r²SCAN run on rhombohedral Sr10N5BrCl4 (space group R-3m, #166) finished: Bader partial charge averaged over Sr sites = 1.44 e, Bader partial charge averaged over N sites = -2.01 e, Bader partial charge averaged over Br sites = -0.84 e, Bader partial charge averaged over Cl sites = -0.87 e
r2SCAN+U+rVV10 run on monoclinic CrCo3O8 (space group C2/m, #12) finished: average electron effective mass = 3.60 m₀
HSE06 run on 21H-SiC (space group P3m1) finished: calculated lowest direct bandgap = 3.70 eV, calculated Eg^SOC = 2.49 eV; vs experimental value: SiC (3C, F-43m): smallest direct gap 6.0 eV (298 K); SiC (6H, P63mc): band gap 3.0 eV (298 K)
r²SCAN run on orthorhombic PtTiSi (space group Pnma, #62) finished: reflectance at 450 nm = 50 %, reflectance at 550 nm = 50 %, reflectance at 633 nm = 52 %, reflectance at 650 nm = 53 %
HSE06 run on triclinic C9H14Br5Cu2N (space group P-1, #2) finished: highest Cu on-site moment magnitude within atom-centered spheres = 0.56 μB, highest Br on-site moment magnitude within atom-centered spheres = 0.16 μB
r2SCAN+rVV10 run on antifluorite Rb2O finished: energy above the convex hull = 0.0 meV/atom, cohesive energy = 2.63 eV per atom, volumetric mass density = 4.14 g/cm^3; vs experimental value: cohesive energy 2.58 eV per atom (heats of formation), density 4 g/cm³
r²SCAN run on hexagonal AuHf2C (space group P6_3/mmc, #194) finished: DOS at the Fermi level = 0.74 per eV per atom
HSE06 run on Ag3AuS2 (space group I4132) finished: calculated lowest direct bandgap = 1.14 eV, calculated Eg^SOC = 1.16 eV, calculated minimum direct band gap with spin-orbit coupling = 1.16 eV